Within r²SCAN+U, monoclinic F8 Ni2 Sr1 (space group C2) is found to have a mean Bader basin volume V<sub>Bader</sub> of Sr of 17.2 Å^3, a mean Bader basin volume V<sub>Bader</sub> of Ni of 7.1 Å^3 and a mean Bader basin volume V<sub>Bader</sub> of F of 13.1 Å^3. monoclinic Pd6 Ru1 Ta2 (space group C2/m) was studied in r2SCAN, where its mean Bader basin volume V<sub>Bader</sub> of Ta equals 12.9 Å^3, its mean Bader basin volume V<sub>Bader</sub> of Ru equals 15.5 Å^3 and its mean Bader basin volume V<sub>Bader</sub> of Pd equals 15.9 Å^3. monoclinic Ag1 Sn4 Sr1 (space group P2<sub>1</sub>/m) was studied in r2SCAN, where its mean Bader basin volume V<sub>Bader</sub> of Sr equals 20.9 Å^3, its mean Bader basin volume V<sub>Bader</sub> of Ag equals 22.0 Å^3 and its mean Bader basin volume V<sub>Bader</sub> of Sn equals 30.3 Å^3. monoclinic As4 Cr3 Fe1 (space group P2/m) was studied in r2SCAN, where its mean Bader basin volume V<sub>Bader</sub> of Cr equals 11.0 Å^3, its mean Bader basin volume V<sub>Bader</sub> of Fe equals 11.4 Å^3 and its mean Bader basin volume V<sub>Bader</sub> of As equals 22.1 Å^3. Within r2SCAN, orthorhombic Au1 Rb3 Si4 (space group Pmmn) is found to have a mean Bader basin volume V<sub>Bader</sub> of Rb of 31.3 Å^3, a mean Bader basin volume V<sub>Bader</sub> of Au of 31.8 Å^3 and a mean Bader basin volume V<sub>Bader</sub> of Si of 32.6 Å^3. TaVMo3 (space group Cmcm) was studied in r2SCAN, where its mean Bader basin volume V<sub>Bader</sub> of Ta equals 15.3 Å^3, its mean Bader basin volume V<sub>Bader</sub> of V equals 11.1 Å^3 and its mean Bader basin volume V<sub>Bader</sub> of Mo equals 17.1 Å^3. orthorhombic molybdenum dichloride dioxide (MoO<sub>2</sub>Cl<sub>2</sub>) (space group Pmm2) was studied in r²SCAN+rVV10, where its mean Bader basin volume V<sub>Bader</sub> of Mo equals 9.6 Å^3, its mean Bader basin volume V<sub>Bader</sub> of O equals 14.4 Å^3 and its mean Bader basin volume V<sub>Bader</sub> of Cl equals 32.4 Å^3. Within r2SCAN, orthorhombic Co2 Ga1 Hf2 (space group Immm) is found to have a mean Bader basin volume V<sub>Bader</sub> of Hf of 14.5 Å^3, a mean Bader basin volume V<sub>Bader</sub> of Co of 16.2 Å^3 and a mean Bader basin volume V<sub>Bader</sub> of Ga of 16.3 Å^3. β-cadmium uranate was studied in r2SCAN, where its mean Bader basin volume V<sub>Bader</sub> of Cd equals 14.2 Å^3, its mean Bader basin volume V<sub>Bader</sub> of U equals 14.8 Å^3 and its mean Bader basin volume V<sub>Bader</sub> of O equals 14.1 Å^3. Within r²SCAN+rVV10, demicheleite-(Br) (BiSBr) (space group Pnma) is found to have a mean Bader basin volume V<sub>Bader</sub> of Bi of 22.8 Å^3, a mean Bader basin volume V<sub>Bader</sub> of S of 25.9 Å^3 and a mean Bader basin volume V<sub>Bader</sub> of Br of 33.4 Å^3. trigonal Am2 O2 Se1 (space group P-3m1) was studied in r2SCAN, where its mean Bader basin volume V<sub>Bader</sub> of Am equals 18.8 Å^3, its mean Bader basin volume V<sub>Bader</sub> of O equals 13.6 Å^3 and its mean Bader basin volume V<sub>Bader</sub> of Se equals 29.1 Å^3. monoclinic Cl6 Co2 Na1 Tl1 (space group C2/c) was studied in r²SCAN+U+rVV10, where its mean Bader basin volume V<sub>Bader</sub> of Na equals 10.2 Å^3, its mean Bader basin volume V<sub>Bader</sub> of Tl equals 30.8 Å^3, its mean Bader basin volume V<sub>Bader</sub> of Co equals 12.8 Å^3 and its mean Bader basin volume V<sub>Bader</sub> of Cl equals 32.4 Å^3. orthorhombic Pt1 Tm3 (space group Pnma) was studied in r2SCAN, where its mean Bader basin volume V<sub>Bader</sub> of Tm equals 22.6 Å^3 and its mean Bader basin volume V<sub>Bader</sub> of Pt equals 36.1 Å^3. Within r²SCAN+rVV10, monoclinic P5 Rb3 S18 Zr2 (space group Cc) is found to have a mean Bader basin volume V<sub>Bader</sub> of Rb of 30.5 Å^3, a mean Bader basin volume V<sub>Bader</sub> of Zr of 12.4 Å^3, a mean Bader basin volume V<sub>Bader</sub> of P of 10.0 Å^3 and a mean Bader basin volume V<sub>Bader</sub> of S of 31.5 Å^3. triclinic C<sub>10</sub>H<sub>8</sub>I<sub>3</sub>N<sub>2</sub>Sb (space group P-1) was studied in r²SCAN+rVV10, where its mean Bader basin volume V<sub>Bader</sub> of N equals 14.3 Å^3, its mean Bader basin volume V<sub>Bader</sub> of H equals 6.4 Å^3, its mean Bader basin volume V<sub>Bader</sub> of Sb equals 22.4 Å^3, its mean Bader basin volume V<sub>Bader</sub> of C equals 10.6 Å^3 and its mean Bader basin volume V<sub>Bader</sub> of I equals 50.1 Å^3. orthorhombic Al1 Fe1 Mn1 Si1 (space group Pmmm) was studied in r2SCAN, where its mean Bader basin volume V<sub>Bader</sub> of Mn equals 12.1 Å^3, its mean Bader basin volume V<sub>Bader</sub> of Fe equals 13.4 Å^3, its mean Bader basin volume V<sub>Bader</sub> of Al equals 6.0 Å^3 and its mean Bader basin volume V<sub>Bader</sub> of Si equals 17.8 Å^3. hexagonal Al3 Ga2 Sn1 Sr5 (space group P-6m2) was studied in r2SCAN, where its mean Bader basin volume V<sub>Bader</sub> of Sr equals 21.9 Å^3, its mean Bader basin volume V<sub>Bader</sub> of Ga equals 35.9 Å^3, its mean Bader basin volume V<sub>Bader</sub> of Al equals 22.2 Å^3 and its mean Bader basin volume V<sub>Bader</sub> of Sn equals 60.5 Å^3. Ti3V3C (space group Fd-3m) was studied in r2SCAN, where its mean Bader basin volume V<sub>Bader</sub> of Ti equals 11.2 Å^3, its mean Bader basin volume V<sub>Bader</sub> of V equals 16.1 Å^3 and its mean Bader basin volume V<sub>Bader</sub> of C equals 14.3 Å^3. orthorhombic Ga1 Pd1 Y1 (space group Pnma) was studied in r2SCAN, where its mean Bader basin volume V<sub>Bader</sub> of Y equals 15.6 Å^3, its mean Bader basin volume V<sub>Bader</sub> of Pd equals 24.4 Å^3 and its mean Bader basin volume V<sub>Bader</sub> of Ga equals 18.8 Å^3. Within r²SCAN+rVV10, C14H8N6O4Pb (space group P21212) is found to have a mean Bader basin volume V<sub>Bader</sub> of Pb of 22.1 Å^3, a mean Bader basin volume V<sub>Bader</sub> of C of 8.3 Å^3, a mean Bader basin volume V<sub>Bader</sub> of O of 16.2 Å^3, a mean Bader basin volume V<sub>Bader</sub> of N of 13.6 Å^3 and a mean Bader basin volume V<sub>Bader</sub> of H of 4.6 Å^3. Within r²SCAN+rVV10, triclinic C<sub>7</sub>H<sub>7</sub>Cl<sub>2</sub>NO<sub>2</sub>S (space group P-1) is found to have a mean Bader basin volume V<sub>Bader</sub> of C of 10.0 Å^3, a mean Bader basin volume V<sub>Bader</sub> of H of 5.6 Å^3, a mean Bader basin volume V<sub>Bader</sub> of O of 18.6 Å^3, a mean Bader basin volume V<sub>Bader</sub> of N of 13.2 Å^3, a mean Bader basin volume V<sub>Bader</sub> of S of 5.7 Å^3 and a mean Bader basin volume V<sub>Bader</sub> of Cl of 28.9 Å^3. trigonal As2 Be2 K1 Li1 (space group P-3m1) was studied in r2SCAN, where its mean Bader basin volume V<sub>Bader</sub> of K equals 21.3 Å^3, its mean Bader basin volume V<sub>Bader</sub> of Li equals 3.8 Å^3, its mean Bader basin volume V<sub>Bader</sub> of Be equals 3.2 Å^3 and its mean Bader basin volume V<sub>Bader</sub> of As equals 40.8 Å^3. Within r2SCAN, orthorhombic Ni2 Rh1 Te4 (space group Imma) is found to have a mean Bader basin volume V<sub>Bader</sub> of Ni of 14.4 Å^3, a mean Bader basin volume V<sub>Bader</sub> of Rh of 17.2 Å^3 and a mean Bader basin volume V<sub>Bader</sub> of Te of 27.5 Å^3. Within r²SCAN+rVV10, monoclinic K1 Li1 Se3 Ti1 (space group C2/c) is found to have a mean Bader basin volume V<sub>Bader</sub> of K of 21.6 Å^3, a mean Bader basin volume V<sub>Bader</sub> of Li of 3.8 Å^3, a mean Bader basin volume V<sub>Bader</sub> of Ti of 10.4 Å^3 and a mean Bader basin volume V<sub>Bader</sub> of Se of 37.8 Å^3. Within r2SCAN, BaCaMg2Ga2 (space group P-3m1) is found to have a mean Bader basin volume V<sub>Bader</sub> of Ba of 33.0 Å^3, a mean Bader basin volume V<sub>Bader</sub> of Ca of 15.2 Å^3, a mean Bader basin volume V<sub>Bader</sub> of Mg of 12.1 Å^3 and a mean Bader basin volume V<sub>Bader</sub> of Ga of 48.2 Å^3. tetragonal Ba1 H2 O1 (space group P4/nmm) was studied in r2SCAN, where its mean Bader basin volume V<sub>Bader</sub> of Ba equals 24.9 Å^3, its mean Bader basin volume V<sub>Bader</sub> of O equals 17.2 Å^3 and its mean Bader basin volume V<sub>Bader</sub> of H equals 7.0 Å^3. Within r2SCAN, monoclinic Ag2 Ga6 Mg1 (space group P2<sub>1</sub>/c) is found to have a mean Bader basin volume V<sub>Bader</sub> of Mg of 7.9 Å^3, a mean Bader basin volume V<sub>Bader</sub> of Ag of 21.2 Å^3 and a mean Bader basin volume V<sub>Bader</sub> of Ga of 19.5 Å^3. monoclinic C<sub>12</sub>H<sub>12</sub>Cl<sub>6</sub>Cu<sub>2</sub>Zr (space group P2<sub>1</sub>/m) was studied in r²SCAN+rVV10, where its mean Bader basin volume V<sub>Bader</sub> of Zr equals 11.7 Å^3, its mean Bader basin volume V<sub>Bader</sub> of Cu equals 12.7 Å^3, its mean Bader basin volume V<sub>Bader</sub> of C equals 11.1 Å^3, its mean Bader basin volume V<sub>Bader</sub> of H equals 6.5 Å^3 and its mean Bader basin volume V<sub>Bader</sub> of Cl equals 29.2 Å^3. BiSn4Te3 (space group I4/mmm) was studied in r²SCAN+rVV10, where its mean Bader basin volume V<sub>Bader</sub> of Bi equals 35.0 Å^3, its mean Bader basin volume V<sub>Bader</sub> of Sn equals 26.3 Å^3 and its mean Bader basin volume V<sub>Bader</sub> of Te equals 36.8 Å^3. Within r2SCAN, tetragonal strontium metatantalate (SrTa<sub>2</sub>O<sub>6</sub>) (space group P4/mmm) is found to have a mean Bader basin volume V<sub>Bader</sub> of Sr of 15.1 Å^3, a mean Bader basin volume V<sub>Bader</sub> of Ta of 9.1 Å^3 and a mean Bader basin volume V<sub>Bader</sub> of O of 14.5 Å^3. cubic Co5 Ni1 Te8 (space group F-43m) was studied in r2SCAN, where its mean Bader basin volume V<sub>Bader</sub> of Ni equals 16.3 Å^3, its mean Bader basin volume V<sub>Bader</sub> of Co equals 12.8 Å^3 and its mean Bader basin volume V<sub>Bader</sub> of Te equals 27.2 Å^3. Sc4Ag3Sn (space group P4/mmm) was studied in r2SCAN, where its mean Bader basin volume V<sub>Bader</sub> of Sc equals 12.3 Å^3, its mean Bader basin volume V<sub>Bader</sub> of Ag equals 27.6 Å^3 and its mean Bader basin volume V<sub>Bader</sub> of Sn equals 32.8 Å^3.